Simulation summary

Calculations on V₇CrGa₄N₄ (#164) with r²SCAN yield a V/N of 11.6 Å³ per atom.